[rVV10] Ba2Bi2Te5 (space group No. 164): ΔEf = -0.63 eV/atom
[PET-MAD-S 1.6 (machine-learned potential)] ordered In0.5Ga0.5Se0.5Te0.5 (space group No. 69): mean atomic volume = 28.7 A^3/atom